First-principles data

[GGA-PBEsol] KNbO3 perovskite, (110) film at +2% biaxial strain, space group P1 (remark: not checked against measurements; functionals give different space groups; one mode may be slightly unstable): strain energy relative to the stress-free cell = 35.4 meV per formula unit, mean in-plane stress (positive if tensile) = 4.3 GPa